First-principles data

The (010) facet of titanium iridium silicide (TiIrSi₂) [Pmc2₁, #26] (thickness t = 4.7 Å) was studied in DFT (PBE), where its mean distance to the nearest neighbour equals 2.444 Å, its distance between the film's outermost nuclei equals 3.928 Å and its shortest distance between two atoms equals 2.362 Å.
Within DFT (PBEsol), the (010) facet of Ta₂AsP [Imm2, #44] (thickness t = 6.8 Å) is found to have a mean distance to the nearest neighbour of 2.505 Å, a distance between the film's outermost nuclei of 5.613 Å and a shortest distance between two atoms of 2.468 Å.
A nanosheet of HfSnS₃Se [Cm, #8] (layer count 1) was studied in PBE+D3(BJ), where its mean distance to the nearest neighbour equals 2.574 Å, its height between the outermost atoms equals 3.106 Å, its lattice constant a equals 3.668 Å and its lattice constant b equals 6.445 Å.
Within DFT (PBEsol), the (010) facet of gold oxide (Au₂O₃) [Fdd2, #43] (thickness t = 12.8 Å) is found to have a mean distance to the nearest neighbour of 1.971 Å, a distance between the film's outermost nuclei of 11.60 Å and a shortest distance between two atoms of 1.942 Å.
Within DFT (PBE), the (100) surface of IrPtO4 [Cmmm] (9.7 Å film) is found to have a mean distance to the nearest neighbour of 1.994 Å, a distance between the film's outermost nuclei of 8.898 Å and a shortest distance between two atoms of 1.969 Å.
Within DFT (r2SCAN), the (100) facet of LaCuOS [P4/nmm, #129] (thickness t = 7.9 Å) is found to have a mean distance to the nearest neighbour of 2.266 Å, a distance between the film's outermost nuclei of 6.147 Å and a shortest distance between two atoms of 2.241 Å.
Within PBE+D3(BJ), a nanosheet of LaYC₂I₂ [Cm, #8] (2L) is found to have a mean distance to the nearest neighbour of 2.302 Å, a height between the outermost atoms of 17.74 Å and a mean spacing of the layers of 10.56 Å.
Within DFT (PBE), the (11-20) facet of intermetallic PtNiAl₃ [P3m1, #156] (thickness t = 8.3 Å) is found to have a mean distance to the nearest neighbour of 2.472 Å, a distance between the film's outermost nuclei of 6.302 Å and a shortest distance between two atoms of 2.411 Å.
The (10-10) facet of wurtzite AlP [P6₃mc, #186] (thickness t = 10.0 Å) was studied in DFT (PBEsol), where its mean distance to the nearest neighbour equals 2.322 Å, its distance between the film's outermost nuclei equals 8.219 Å and its shortest distance between two atoms equals 2.255 Å.
Within DFT (PBE), the (010) facet of Pt₃Se₄Te₂ [C2/m, #12] (thickness t = 5.8 Å) is found to have a mean distance to the nearest neighbour of 2.508 Å, a distance between the film's outermost nuclei of 3.668 Å and a shortest distance between two atoms of 2.426 Å.
The (100) surface of Ru2Ir [Immm] (6.8 Å film) was studied in DFT (PBE), where its mean distance to the nearest neighbour equals 2.580 Å, its distance between the film's outermost nuclei equals 5.141 Å and its shortest distance between two atoms equals 2.567 Å.
The (11-20) facet of titanium tungsten nitride (TiWN₂) [P-6m2, #187] (thickness t = 5.7 Å) was studied in DFT (PBEsol), where its mean distance to the nearest neighbour equals 2.042 Å, its distance between the film's outermost nuclei equals 4.138 Å and its shortest distance between two atoms equals 1.984 Å.
A nanosheet of CrPI [R3m, #160] (2L) was studied in rev-vdW-DF2, where its mean distance to the nearest neighbour equals 2.503 Å, its height between the outermost atoms equals 9.211 Å and its mean spacing of the layers equals 6.137 Å.
The (100) facet of intermetallic Cd₂Al₅ [I4/mmm, #139] (thickness t = 7.4 Å) was studied in DFT (PBEsol), where its mean distance to the nearest neighbour equals 2.807 Å, its distance between the film's outermost nuclei equals 6.245 Å and its shortest distance between two atoms equals 2.713 Å.
The (11-20) facet of delafossite AuAlO₂ [R-3m, #166] (thickness t = 4.3 Å) was studied in DFT (PBEsol), where its mean distance to the nearest neighbour equals 1.872 Å, its distance between the film's outermost nuclei equals 2.990 Å and its shortest distance between two atoms equals 1.772 Å.
Within DFT (PBEsol), the (001) facet of CrB-type YbSi (thickness t = 15.3 Å) is found to have a mean distance to the nearest neighbour of 2.707 Å, a distance between the film's outermost nuclei of 13.86 Å and a shortest distance between two atoms of 2.373 Å.